| formula | system | functional | remark | BE(Ru 3d5/2) relative to the Fermi edge with single-line experimental calibration [eV] | Ru 3d5/2 core-level shift with respect to the substrate line [eV] |
|---|---|---|---|---|---|
| clean (0001) surface of ruthenium | surface Ru atom (bonded to 9 Ru, and to F of the adsorbate; level with the adsorbate-free surface's top heavy atom; one of 8 alike) beside reacted NF3 (split into N (on Ru) and 3 × F (on Ru)), surface coverage 0.99 nm⁻² | PBEsol ΔSCF on r2SCAN+rVV10 geometries | its lab check passed, but had no case like this; other products may be lower | 279.78 | -0.21 |